r²SCAN gives the 193Ir Mössbauer spectrum of Au4 Ir3 La8 Ni1 (No. 166) a quadrupole splitting (Ir) of -0.89 mm/s, a field gradient Vzz (Ir) of -5.76 ×10²¹ V/m² and a field gradient's asymmetry (Ir) of 0.11.
r²SCAN predicts that TiO2 on Ge7Sn (remark: a learned potential made the glass; this method failed its lab check) has an insulator density of 3.211 g/cm³ and an insulator's optical permittivity of 4.547.
r2SCAN+SOC predicts that Fe6 Ge6 Mn1 (No. 191) has an orbital moments (spins along c, Mn) of 0.022 μB, an orbital moments (spins along c, Fe) of 0.056 μB, an orbital moments (spins along a, Mn) of 0.022 μB and an orbital moments (spins along a, Fe) of 0.050 μB.
r2SCAN+SOC gives Cr2 Mn1 V8 (No. 12) an orbital moments (spins along b, Mn) of 0.007 μB and an orbital moments (spins along [403], Mn) of 0.009 μB.
r²SCAN gives Ge4 Ir3 Pt1 (No. 6) a field gradient Vzz (Pt) of 19.6 ×10²¹ V/m² and a field gradient's asymmetry (Pt) of 0.70.
r²SCAN gives O5 Sb1 V1 (No. 15) (T = 600 K) a frequency below which heat is carried in 100 nm grains (50%) of 89 cm-1 and a frequency below which heat is carried in 100 nm grains (90%) of 305 cm-1.
r²SCAN predicts that the 189Os Mössbauer spectrum of Ca2AlOsO6 (P21/c) has a quadrupole coupling (Os) of -1.29 mm/s, a field gradient Vzz (Os) of -1.81 ×10²¹ V/m² and a field gradient's asymmetry (Os) of 0.44.
r²SCAN predicts that Ca2 Ga3 Ir1 (No. 166) has a quadrupole coupling size (Ir) of 61.9 MHz and a highest NQR line (Ir) of 31.0 MHz.
r2SCAN+rVV10 predicts that As2 Au1 F12 (No. 2) has a field gradient Vzz (Au) of -28.1 ×10²¹ V/m², a field gradient's asymmetry (Au) of 0.16, a quadrupole coupling size (Au) of 372 MHz and a highest NQR line (Au) of 187 MHz.
r2SCAN+rVV10 predicts that the 197Au Mössbauer spectrum of Rb3Au3Bi2 (R-3m) has a quadrupole splitting (Au) of -4.00 mm/s, a field gradient Vzz (Au) of -37.2 ×10²¹ V/m² and a field gradient's asymmetry (Au) of 0.26.
r2SCAN+SOC gives NbCo2Ni (R-3m) a magnetic anisotropy constant of 0.18 MJ/m³, a magnetic anisotropy energy of 0.026 meV per magnetic atom, a magnetic anisotropy field of 1.8 T, a magnetic hardness parameter of 1.93 and a bound on the energy product of 12 kJ/m³.
r2SCAN+rVV10 with HSE06 band edges gives Pmmn RuB2(110) on I4mm Pb2ZrTiO6(100) [perovskite (110)] (remark: this method failed a lab check: a barrier's change between two metals on one substrate) an electron barrier of 0.73 eV.
r2SCAN+rVV10 predicts that Pm-3m RuAl(110) on Ia-3d Y3Al5O12(110) (remark: this method failed a lab check: work of separation) has a work of separation of 1.42 J/m².
r²SCAN gives a dilute S dopant in W (No. 223) (remark: it replaces W) a heat of solution from its element of 2.10 eV and a change of volume of -1.9 Å³ per solute atom.
r2SCAN+SOC gives Cr2 K2 Mn1 Se6 (No. 12) an orbital moments (spins along [0.36 0 1], Mn) of 0.029 μB, an orbital moments (spins along [0.36 0 1], Cr) of 0.003 μB, an orbital moments (spins along b, Mn) of 0.026 μB and an orbital moments (spins along b, Cr) of -0.002 μB.
r2SCAN+rVV10 shifted to the HSE06 gap gives C46H26Cl6 (P-1) a refractive index at long wavelengths of 3.22.
r²SCAN predicts that Ir1 Mg1 Sn1 (No. 129) has a field gradient Vzz (Ir) of 1.94 ×10²¹ V/m² and a field gradient's asymmetry (Ir) of 0.00.
GW (G0W0 from r2SCAN) gives Rh2S3 (Pbcn) a calculated band gap of 0.77 eV. Experimentally, it has a band gap of 0.8 eV (orthorhombic, thermal gap).
r2SCAN+U gives Ba2 O6 W1 Y1 (No. 84) a field gradient Vzz (W) of 13.8 ×10²¹ V/m² and a field gradient's asymmetry (W) of 0.17.
r²SCAN predicts that Au1 Ba4 Pt2 (No. 122) has a field gradient Vzz (Au) of -10.8 ×10²¹ V/m², a field gradient's asymmetry (Au) of 0.00, a quadrupole coupling size (Au) of 143 MHz and a highest NQR line (Au) of 71.3 MHz.
r2SCAN+rVV10 gives the 197Au Mössbauer spectrum of Au1 Ba1 La1 Se3 (No. 11) a quadrupole splitting (Au) of 1.16 mm/s, a field gradient Vzz (Au) of 10.8 ×10²¹ V/m² and a field gradient's asymmetry (Au) of 0.20.
r²SCAN gives the 197Au Mössbauer spectrum of Au1 O2 Sc1 (No. 194) a quadrupole splitting (Au) of -2.97 mm/s, a field gradient Vzz (Au) of -28.0 ×10²¹ V/m² and a field gradient's asymmetry (Au) of 0.00.
r2SCAN+rVV10 predicts that Au1 Br4 Sb1 (No. 15) has a field gradient Vzz (Au) of -36.9 ×10²¹ V/m², a field gradient's asymmetry (Au) of 0.04, a quadrupole coupling size (Au) of 488 MHz and a highest NQR line (Au) of 244 MHz.
r2SCAN+rVV10 with HSE06 band edges predicts that the B4C (010) [Cm]/CaBr2 (010) [Pnnm] interface has a valence offset (film less substrate) of 1.72 eV and a conduction offset (film less substrate) of -0.38 eV.
r2SCAN+SOC gives WTe2 (P-6m2) (remark: The undoped crystal's own electrons and holes change the coefficient by 10 μV/K or more up to 10¹⁹ per cm³ at 900 K, and the second set's often at heavier doping and lower temperature too. Those values hang on the gap, and on giving electrons and holes the same relaxation time. r2SCAN usually makes a gap too narrow) a undoped Seebeck coefficient (c, 600 K) of -816 μV/K.
r2SCAN with HSE06 band edges gives a manganese dopant on a scandium site in O12 Sc6 W1 (No. 148) (under the most favorable growth conditions for the defect) (remark: further charges may be stable) a formation energy with Fermi level at valence band top (charge 0) of 0.35 eV.
r2SCAN+SOC predicts that Ni10 Sr1 Y1 (No. 47) has a magnetic anisotropy constant of 0.71 MJ/m³, a magnetic anisotropy energy of 0.073 meV per magnetic atom, a magnetic anisotropy field of 5.9 T, a magnetic hardness parameter of 3.13 and a bound on the energy product of 18 kJ/m³.
r2SCAN+rVV10 gives Pu3SeI7 (P3m1) an energy above hull of 45 meV/atom.
r2SCAN+rVV10 shifted to the HSE06 gap predicts that RbC6HO4Cl2·2H2O (No. 14) has a direct absorption at 589 nm of 4.9 per μm and an efficiency of an ideal solar cell 0.5 μm thick by direct absorption of 20.9 %.
r2SCAN+rVV10 predicts that Cs1 S2 U1 (No. 166) has a net magnetic moment of 0.75 μB per atom.
r²SCAN gives a neutral missing tantalum atom in Bi4 O11 Ta2 (No. 2) (under Ta-rich conditions, 2i site with fractional coordinates 0.41, 0.2, 0.69) (remark: ends as Bi on Ta's site beside a vacancy of Bi) a formation energy of 13.64 eV.
r²SCAN predicts that GdPt2 (Fd-3m) has a field gradient Vzz (Pt) of -23.5 ×10²¹ V/m² and a field gradient's asymmetry (Pt) of 0.00.